Simulation summary

Formula  Space group  Case  Theory  Remark  Result
ZrTiSi4  F222  +3% uniaxial strain along [001], other dimensions held  r²SCAN  -  DOS within ~0.2 eV of EF 0.342 states/eV per atom
K2WCl6 (dipotassium hexachlorotungstate)  Fm-3m  -  SCAN  -  DOS within ~0.2 eV of EF 0.963 states/eV per atom
EuSi2 (europium disilicide)  I41/amd  -  GGA-PBE  doubtful  DOS within ~0.2 eV of EF 0.620 states/eV per atom; spin polarization near the Fermi level 55.19 %
L11 PdPt  -  +4.5% shear strain between [11-20] and [0001]  vdW-DF-C09  -  DOS within ~0.2 eV of EF 1.733 states/eV per atom; mean Fermi velocity ⟨vF⟩ 3.589 10⁵ m/s